We ran r²SCAN on Al2O3 (aluminum(III) oxide) [#148] and found that its strain at ultimate tensile strength (UTS) is 22 % and its c-axis ideal tensile strength σ_ideal is 48.8 GPa.
When Ta5Ga3 [#140] is calculated with r²SCAN, the strain at ultimate tensile strength (UTS) is 20 % and the c-axis ideal tensile strength σ_ideal is 26.9 GPa.
We ran r²SCAN on CoAl5 [#140] and found that its strain at ultimate tensile strength (UTS) is 12 % and its c-axis ideal tensile strength σ_ideal is 11.91 GPa.